{"formula": "V3P", "sg": "Pm-3n", "case": "neutral P vacancy, 32-atom cell", "xc": "DFT-LDA", "remark": "doubtful: the average over energy may be far from the value at the Fermi level itself, and can even change the other way", "density of states within about 0.4 eV of the Fermi level [states/eV per atom]": 1.022}
{"formula": "Pt₃Zr₂Si₄ (110)", "sg": "Cmce", "case": "7.6 Å thick layer", "xc": "HSE", "calculated band gap [eV]": 0.00}
{"formula": "AlGa₂MgCa", "case": "slab model of the (100) surface, about 11 Å thick, with germanium in place of the outermost aluminum", "xc": "r²SCAN", "work function [eV]": 3.86}
{"formula": "Al₅GaP₄As₂", "sg": "Cm", "case": "Ga_As (q = 0) center (next to 2 Al and 2 Ga), simulation box of 36 atoms", "xc": "MS2", "remark": "doubtful: the moment doesn't fit the electron count, so bands are partly filled on this k-mesh", "net spin moment of the cell [μB]": 0.999, "largest spin moment on one atom [μB]": 0.189}
{"formula": "Cd₂Zn₂Y₂Mg", "sg": "C2/m", "xc": "PET-MAD-S 1.6 (machine-learned potential)", "shear modulus (Hill average) [GPa]": 27.85, "Young's modulus (Hill average) [GPa]": 72.36, "highest zone-centre vibration of the computed cell [cm⁻¹]": 267.9, "energy of mixing from MgY2Zn4 and MgY2Cd4 in the C2/m structure [meV/atom]": 6.014, "Poisson's ratio (Hill average)": 0.299, "longitudinal speed of sound in a polycrystal [km/s]": 4.027}
{"formula": "ordered Ga₀.₆₂₅Al₀.₃₇₅Se₀.₈₇₅S₀.₁₂₅", "sg": "P3m1", "case": "P_Se center (site 3 of 7), doped with 14.3% phosphorus", "xc": "EV93", "remark": "doubtful", "net spin moment of the cell [μB]": 0.225, "largest spin moment on one atom [μB]": 0.063}
{"formula": "ordered Ba₀.₅Sr₀.₅CuSi", "case": "slab model of the (11-20) surface, about 8 Å thick, with calcium in place of the outermost barium", "xc": "HSEsol+SOC", "electron affinity [eV]": 3.65}
{"formula": "Mg2Zn3Se2Te3", "sg": "R3m", "xc": "HSE", "volume [Å³/atom]": 28.1}
{"formula": "AlGaMg₃N₄", "sg": "Cc", "case": "V_Mg (q = 0) center (site 3 of 3), simulation box of 36 atoms", "xc": "GGA-PBEsol", "remark": "doubtful: the moment doesn't fit the electron count, so bands are partly filled on this k-mesh", "calculated widest gap near the Fermi level [eV]": 2.179, "calculated gap between filled and empty levels [eV]": 0.000}
{"formula": "Cd5ZnS2Te4", "sg": "P1", "case": "I substituting for Te (site 3 of 4), 1 in 8", "xc": "PET-OMat-S (machine-learned potential)", "substitution energy [eV]": 0.22}
{"formula": "FePTe", "sg": "P2₁/c", "case": "V_Te (q = 0) center, simulation box of 36 atoms", "xc": "r²SCAN", "mean outward shift of the defect site's first shell of neighbours [Å]": 0.124, "largest shift of a host atom [Å]": 0.254}
{"formula": "Ni₂B", "sg": "I4/mcm", "xc": "OFR2", "density of states within about 0.4 eV of the Fermi level [states/eV per atom]": 0.660}
{"formula": "Al₃NiRh₂ (110)", "sg": "P4/mmm", "case": "4.2 Å thick layer", "xc": "r²SCAN", "work function [eV]": 4.82}
{"formula": "Zn₆Ni₅Ir (010)", "sg": "Cmmm", "case": "12.2 Å thick layer", "xc": "DFT-LDA", "density of states within about 0.2 eV of the Fermi level [states/eV per atom]": 0.437}
{"formula": "Pd₂ScLa (110)", "sg": "P4/mmm", "case": "9.5 Å thick layer", "xc": "GGA-PBEsol", "density of states within about 0.2 eV of the Fermi level [states/eV per atom]": 0.798}
{"formula": "Ca₃SeTe₂", "sg": "P-3m1", "xc": "PET-MAD-S 1.6 (machine-learned potential)", "volume [Å³/atom]": 30.3}